Computed values

When orthorhombic NaGaTe2 in Pna21, No. 33 is calculated with evGW0 from r2SCAN, the least direct gap by evGW0 is 2.98 eV.